DFT results

Calculations on Zn on In's site in InGaZnO4 in P2/m (Ga and Zn ordered in rows, charge -1, on the In site with 6 O at 2.15 to 2.21 Å, atom: O with 1 Ga at 1.91 Å, 2 In at 2.18 to 2.20 Å and 1 Zn at 2.22 Å, 2.2 Å from the defect) with HSE06 ΔSCF on r²SCAN geometries (remark: such values missed their lab check) yield an O 1s binding energy shift with respect to the corresponding site in the pristine bulk of -0.61 eV and an O 1s core-level binding energy shift relative to the average over O sites in the perfect crystal of -0.71 eV.